Computed values

compound & space group & system & method & ionization energy [eV] & experimental value \\
\hline
ordered CsBr0.5I0.5(110) surface & P4/mmm, No. 123 & 6.2 Å thick film & PBEsol & 5.20 & - \\
ordered InAs0.5Sb0.5(11-20) surface & P3m1, No. 156 & 8.9 Å thick film & HSE06 & 5.27 & - \\
BiSbSe3 & - & sheet & HSEsol & 6.18 & - \\
GeBi2Te4 & R-3m, No. 166 & sheet, 1-layer slab & LDA & 5.42 & - \\
M'-YTaO4(010) surface & P2/c, No. 13 & 10.8 Å thick film & PBE & 7.66 & - \\
Sr2ZrTiO6(100) surface & I4/m, No. 87 & 11.2 Å thick film & PBE & 5.80 & - \\
quartz (SiO2) & P3_221, No. 154 & (0001) surface plane, 5.5 Å thick film & LDA & 8.57 & SiO2 (amorphous): ionisation energy = 9.4 eV \\
Cd3Se2Te(110) surface & Cmc2_1, No. 36 & 4.3 Å thick film & HSE06@PBE & 6.32 & - \\